Cd2Hg2Zn4SeS7 (Pm)
functional: vdW-DF
remark: doubtful: it includes the strain energy of another functional's geometry
formation energy referenced to the R3m phases of CdHgZn2S4 and CdHgZn2Se4: 0.153 meV/atom